* MoFeIr2B2 (Pmn21): LAK (remark: doubtful: it includes the strain energy of another functional's geometry) formation enthalpy -0.20 eV atom⁻¹